DFT results

Calculations on the etch step (*N)SiF3 + Cl2(g) → *NCl + SiClF3(g) (Cl2 breaking the last Si-N back bond; once the site has reacted with 2 HF; the site also has a dative bond) on β-Si3N4(0001) surface with 6.0 NH2 groups and 6.0 NH groups per nm² (1.50 nm² cell) with HSE06-D3(BJ)//r2SCAN+rVV10 (remark: r2SCAN+rVV10 missed its lab check on barriers; a higher saddle may lie on the way; a lower path may exist; other bonds change too; the by-product is still bonded; the reference surface relaxed to a lower form) yield a reverse barrier from the adsorbed products of 1.59 eV. Calculations on a Si3≡Si• dangling bond near the HfSiO4/Si(001) interface (0.6 Å into the Si from interface 1, the upper (001) face of Si against HfSiO4, total charge +1, reaction: Si-H → bare Si + H in a nearby bond) with HISS (remark: one path at one site in one model; the same calculation in HSE06 missed its lab check) yield an activation energy of the reverse reaction of 1.09 eV. With RPBE//r2SCAN+rVV10, we obtain for the etch step (*Si)2(*SiBr)SiBr + F(g) → (*Si)2SiBrF + *SiBr• (F• breaking the Si-Si dimer bond) on dimer-reconstructed Si(100)-(2×1) surface with each dimer atom capped by one Br (1.18 nm² cell) (remark: r2SCAN+rVV10 missed its lab check on barriers; a barrierless path may exist; a lower path may exist; its electronic state is in doubt; other bonds change too; semilocal DFT tends to lower or remove radicals' barriers; the etchant has already bound at the start; the path was followed in a higher electronic state; the saddle covers only part of the step; the saddle may be that of another motion) an Ea,rev of 0.19 eV. Calculations on the etch step *Ti + *OH + HI(g) → *Ti-I + H2O(g) (HI turning OH into H2O) on hydroxylated anatase TiO2(001) bearing 4.7 terminal OH groups per nm² (1.28 nm² cell) with r2SCAN+rVV10 (remark: not checked against measurements; a barrierless path may exist; a higher saddle may lie on the way; the saddle covers only a later part of the step; the saddle covers only part of the step; the saddle may be that of another motion) yield a reverse barrier from the adsorbed products of 0.43 eV. Calculations on the etch step (*C)SiF3 + HF(g) + H2O(g) → *CH + H2O(g) + SiF4(g) (HF breaking the last Si-C back bond, with H2O as the proton's relay; once the site has reacted with 2 HF) on H-covered 4H-SiC(0001) with one adatom bound to each topmost Si (0.98 nm² cell) with HSE06-D3(BJ)//r2SCAN+rVV10 with a ωB97M-V cluster correction (remark: r2SCAN+rVV10 missed its lab check on barriers; a barrierless path may exist; a higher saddle may lie on the way; a lower path may exist; may include the relief of strain in an etched pit; on the hexagonally stacked one of this polytype's two terraces; the saddle covers only a later part of the step; the saddle covers only part of the step) yield a reverse barrier from the adsorbed products of 4.51 eV.